Calculated properties

We ran r2SCAN+U on MgNb4VO12 in #1 and found that its Pugh's ductility index (B/G) is 2.21, its longitudinal wave velocity is 6.20 km/s, its shear-wave speed c_s is 3.29 km/s, its average acoustic velocity is 3.68 km/s, its T_Debye is 475 K and its amorphous limit of the lattice thermal conductivity is 1.3 W/mK.
When LiGd2RhO6 in #14 is calculated with r2SCAN, the principal component of the electric field gradient at the lithium site is -0.12 ×10²¹ V/m², the asymmetry parameter of the electric field gradient at Li is 0.91, the modulus of the lithium nuclear quadrupole coupling e²Qq/h is 0.112 MHz, the max. NQR freq. (Li) is 0.063 MHz, the principal component of the electric field gradient at the gadolinium site is -13.1 ×10²¹ V/m² and the asymmetry parameter of the electric field gradient at Gd is 0.40.
We ran r2SCAN on Mg3Ag2In3 in #155 and found that its ΔE_f is -0.10 eV atom⁻¹.
When Sr2TiWO6 in #2 is calculated with r2SCAN+U, the shortest Ti–O bond length is 1.97 angstrom, the shortest W–O bond length is 1.99 angstrom and the shortest Sr–O bond length is 2.60 angstrom.
When AlPS4 in #112 is calculated with r2SCAN+rVV10, the Pugh's ductility index (B/G) is 1.82, the longitudinal wave velocity is 4.02 km/s, the shear-wave speed c_s is 2.26 km/s, the average acoustic velocity is 2.52 km/s, the T_Debye is 259 K and the amorphous limit of the lattice thermal conductivity is 0.57 W/mK.
When InRuO4 in #13 is calculated with r2SCAN, the electron effective mass along a direction 16° from [001] is 1.9 m_e, the m_e* (16° from a*) is 2.9 m_e and the conduction-band effective mass along b is 6.7 m_e.
When EuMnI4 in #10 is calculated with r2SCAN+U+rVV10, the electron effective mass m_e* along the c direction is 0.49 m_e, the conduction-band effective mass along b is 0.66 m_e and the electron effective mass along a is 16 m_e.
When TiCoPd2 in #123 is calculated with r2SCAN, the average volume per atom is 13.8 Å³ per atom.
We ran r2SCAN+U on K3Ni2PaO6 in C2/m and found that its hole mass 4° off the bc-plane normal is 3.7 m_e, its hole effective mass along [010] is 4.1 m_e and its hole band mass in a direction inclined at 4° to [001] is 11 m_e.
We ran r2SCAN on Sc4IrIn3 in P4/mmm and found that its mean imaginary part of the interband dielectric function from 800 to 2500 nm is 28.
We ran HSE06 on KPbMnCl5 in #15 and found that its largest magnitude of the magnetisation integrated over one Mn-centred atomic sphere is 4.35 μ_B.
When C12H10Li2O6 in #15 is calculated with r2SCAN+rVV10, the theoretical band gap is 2.52 eV.